Computed values

16-formula-unit rock-salt MgO supercell with 2 Al_Mg and 2 N_O, lowest arrangement found, stress-free, space group Fmmm, pseudocubic axes a ≤ b ≤ c, single domain at 0 K and fixed strain by PBEsol (remark: not checked against measurements; r2SCAN+rVV10 misses the rise in permittivity seen in real (Be,Mg)O films) -> permittivity between fields of ±1 MV/cm (along c) 13.0, polarization induced by 1 MV/cm (along c) 1.07 μC/cm², energy density stored at 1 MV/cm (along c) 0.53 J/cm³
perovskite-phase BaTiO3 with Bi occupying 4 of the Ba sites and Sc occupying 4 of the Ti sites in 8 formula units, single SQS, unstressed, space group Cc (No. 9), a ≤ b ≤ c (pseudocubic), single-domain, T = 0 K, strain held fixed by r2SCAN+rVV10 with PBEsol's Born charges and ε∞ (remark: this method missed its lab check; the cell is polar, so this may be a frozen ferroelectric's response) -> permittivity between fields of ±1 MV/cm (along b) 48.0, polarization induced by 1 MV/cm (along b, in the stiffer sense) 3.99 μC/cm², energy density stored at 1 MV/cm (along b, in the stiffer sense) 1.97 J/cm³, polarization induced by 1 MV/cm (along b, in the softer sense) 4.32 μC/cm², energy density stored at 1 MV/cm (along b, in the softer sense) 2.20 J/cm³
superlattice of alternating (001) layers of anatase TiO2 and ZrO2, 5 and 1 cation planes in turn, stress-free, space group C2, the ideal anatase cell's axes a ≤ b, single domain at 0 K and fixed strain by PBEsol (remark: the same calculation in r2SCAN+rVV10 missed its lab check; functionals disagree on whether it's polar; the cell is polar, so this may be a frozen ferroelectric's response) -> permittivity between fields of ±1 MV/cm (normal to the layers) 26.3, polarization induced by 1 MV/cm (normal to the layers) 2.24 μC/cm², energy density stored at 1 MV/cm (normal to the layers) 1.12 J/cm³
rock-salt BaO with 1 Ca for Ba in 16 formula units, stress-free, space group R3m, pseudocubic axes a ≤ b ≤ c, single domain at 0 K and fixed strain by LDA (remark: not checked against measurements; seems to include a switch that may be irreversible; the cell is polar, so this may be a frozen ferroelectric's response) -> permittivity between fields of ±1 MV/cm (along c) 110, polarization induced by 1 MV/cm (along c, in the stiffer sense) 4.35 μC/cm², energy density stored at 1 MV/cm (along c, in the stiffer sense) 2.05 J/cm³, polarization induced by 1 MV/cm (along c, in the softer sense) 14.92 μC/cm², energy density stored at 1 MV/cm (along c, in the softer sense) 2.07 J/cm³
TiO2:In (rutile, 2 In_Ti + 1 V_O in 24 f.u.), most stable configuration found, fully relaxed cell, P1 symmetry, parent rutile axes a ≤ b, monodomain response at 0 K and fixed strain by r2SCAN+rVV10 with PBEsol's Born charges and ε∞ (remark: this method missed its lab check; the rutile cell can't hold a distortion that may lower it; the cell is polar, so this may be a frozen ferroelectric's response; undoped rutile TiO2 comes out much too soft) -> permittivity between fields of ±1 MV/cm (along c) 219, polarization induced by 1 MV/cm (along c, in the stiffer sense) 18.08 μC/cm², energy density stored at 1 MV/cm (along c, in the stiffer sense) 7.85 J/cm³, polarization induced by 1 MV/cm (along c, in the softer sense) 20.56 μC/cm², energy density stored at 1 MV/cm (along c, in the softer sense) 9.18 J/cm³
In-substituted perovskite CaTiO3 (1 In_Ti + 1 H_i per 8 f.u.), most favorable arrangement found, cell and ions relaxed, space group P1, pseudo-cubic axes with a ≤ b ≤ c, monodomain fixed-strain response at 0 K by LDA (remark: the same calculation in r2SCAN+rVV10 missed its lab check; the cell is polar, so this may be a frozen ferroelectric's response; r2SCAN+rVV10 overestimates undoped CaTiO3's permittivity) -> permittivity between fields of ±1 MV/cm (along b) 101, polarization induced by 1 MV/cm (along b, in the stiffer sense) 8.19 μC/cm², energy density stored at 1 MV/cm (along b, in the stiffer sense) 3.50 J/cm³, polarization induced by 1 MV/cm (along b, in the softer sense) 9.44 μC/cm², energy density stored at 1 MV/cm (along b, in the softer sense) 3.94 J/cm³
BaZrO3 (perovskite, 8 f.u. cell, 2 Sn in place of Zr), one quasi-random cell, stress-free, space group Cmcm, pseudocubic axes a ≤ b ≤ c, single domain at 0 K and fixed strain by LDA (remark: not checked against measurements) -> permittivity between fields of ±1 MV/cm (along c) 39.5, polarization induced by 1 MV/cm (along c) 3.41 μC/cm², energy density stored at 1 MV/cm (along c) 1.69 J/cm³
perovskite-phase SrZrO3 with Al occupying 1 of the Zr sites and F occupying 1 of the O sites in 8 formula units, most favorable arrangement found, cell and ions relaxed, space group P1, pseudo-cubic axes with a ≤ b ≤ c, monodomain fixed-strain response at 0 K by LDA (remark: not checked against measurements; the cell is polar, so this may be a frozen ferroelectric's response) -> permittivity between fields of ±1 MV/cm (along c) 35.1, polarization induced by 1 MV/cm (along c, in the stiffer sense) 3.02 μC/cm², energy density stored at 1 MV/cm (along c, in the stiffer sense) 1.49 J/cm³, polarization induced by 1 MV/cm (along c, in the softer sense) 3.02 μC/cm², energy density stored at 1 MV/cm (along c, in the softer sense) 1.51 J/cm³
SrTiO3 (perovskite, 8 f.u. cell, 2 Pb in place of Sr), single SQS cell, no applied stress, space group Pm, pseudocubic a ≤ b ≤ c, one domain, 0 K, clamped lattice by r2SCAN+rVV10 with PBEsol's Born charges and ε∞ (remark: this method missed its lab check; the cell is polar, so this may be a frozen ferroelectric's response; omits the quantum motion that keeps real SrTiO3 non-polar) -> permittivity between fields of ±1 MV/cm (along a) 266, polarization induced by 1 MV/cm (along a) 23.46 μC/cm², energy density stored at 1 MV/cm (along a) 7.12 J/cm³
perovskite KNbO3, (111) film at +2% biaxial strain, space group Cm, pseudocubic axes a ≤ b ≤ c, single domain at 0 K and fixed strain by LDA (remark: the same calculation in r2SCAN+rVV10 missed its lab check; the cell is polar, so this may be a frozen ferroelectric's response) -> permittivity between fields of ±1 MV/cm (normal to the film) 47.8, polarization induced by 1 MV/cm (normal to the film, in the stiffer sense) 4.11 μC/cm², energy density stored at 1 MV/cm (normal to the film, in the stiffer sense) 2.08 J/cm³
BaTiO3 perovskite, 2 K_Ba + 1 V_O per 8 f.u., minimum-energy arrangement among those tried, cell and ions relaxed to zero stress, Cm, pseudocubic directions a ≤ b ≤ c, single-domain state, fixed cell, 0 K by r2SCAN+rVV10 with PBEsol's Born charges and ε∞ (remark: this method missed its lab check; the cell is polar, so this may be a frozen ferroelectric's response) -> permittivity between fields of ±1 MV/cm (along b) 58.9, polarization induced by 1 MV/cm (along b, in the stiffer sense) 3.75 μC/cm², energy density stored at 1 MV/cm (along b, in the stiffer sense) 1.78 J/cm³, polarization induced by 1 MV/cm (along b, in the softer sense) 6.50 μC/cm², energy density stored at 1 MV/cm (along b, in the softer sense) 3.82 J/cm³
Y-substituted perovskite BaTiO3 (1 Y_Ti + 1 H_i per 8 f.u.), most favorable arrangement found, cell and ions relaxed, space group P1, pseudo-cubic axes with a ≤ b ≤ c, monodomain fixed-strain response at 0 K by LDA (remark: the same calculation in r2SCAN+rVV10 missed its lab check; the field probably drives it into or near another form; the cell is polar, so this may be a frozen ferroelectric's response) -> permittivity between fields of ±1 MV/cm (along a) 129, polarization induced by 1 MV/cm (along a, in the stiffer sense) 4.92 μC/cm², energy density stored at 1 MV/cm (along a, in the stiffer sense) 2.26 J/cm³, polarization induced by 1 MV/cm (along a, in the softer sense) 17.68 μC/cm², energy density stored at 1 MV/cm (along a, in the softer sense) 8.32 J/cm³
superlattice of alternating (110) layers of perovskite SrTiO3 and CaTiO3, 3 and 1 cation planes in turn, stress-free, space group Pnc2, pseudocubic axes a ≤ b, single domain at 0 K and fixed strain by PBEsol (remark: the same calculation in r2SCAN+rVV10 missed its lab check; the cell is polar, so this may be a frozen ferroelectric's response; omits the quantum motion that keeps real SrTiO3 non-polar) -> permittivity between fields of ±1 MV/cm (normal to the layers) 229, polarization induced by 1 MV/cm (normal to the layers) 20.16 μC/cm², energy density stored at 1 MV/cm (normal to the layers) 7.12 J/cm³
RbTaO3 (perovskite), stress-free, space group Pm-3m, pseudocubic axes a ≤ b ≤ c, single domain at 0 K and fixed strain by LDA (remark: the same calculation in r2SCAN+rVV10 missed its lab check; functionals disagree on whether it's polar; the soft mode is very sensitive to the pseudopotentials) -> permittivity between fields of ±1 MV/cm (along b) 171, polarization induced by 1 MV/cm (along b) 15.03 μC/cm², energy density stored at 1 MV/cm (along b) 4.30 J/cm³
rock-salt MgO with 4 Y for Mg and 2 Mg vacancies in 16 formula units, lowest arrangement found, stress-free, space group C2, pseudocubic axes a ≤ b ≤ c, single domain at 0 K and fixed strain by r2SCAN+rVV10 with PBEsol's Born charges and ε∞ (remark: not checked against measurements; r2SCAN+rVV10 misses the rise in permittivity seen in real (Be,Mg)O films) -> permittivity between fields of ±1 MV/cm (along c) 29.8, polarization induced by 1 MV/cm (along c, in the stiffer sense) 2.51 μC/cm², energy density stored at 1 MV/cm (along c, in the stiffer sense) 1.23 J/cm³, polarization induced by 1 MV/cm (along c, in the softer sense) 2.59 μC/cm², energy density stored at 1 MV/cm (along c, in the softer sense) 1.28 J/cm³
superlattice of alternating (001) layers of perovskite SrTiO3 and SrHfO3, 2 and 2 cation planes in turn, stress-free, space group Pmc21, pseudocubic axes a ≤ b, single domain at 0 K and fixed strain by r2SCAN+rVV10 with PBEsol's Born charges and ε∞ (remark: this method missed its lab check; the cell is polar, so this may be a frozen ferroelectric's response; omits the quantum motion that keeps real SrTiO3 non-polar) -> permittivity between fields of ±1 MV/cm (normal to the layers) 42.0, polarization induced by 1 MV/cm (normal to the layers) 3.63 μC/cm², energy density stored at 1 MV/cm (normal to the layers) 1.81 J/cm³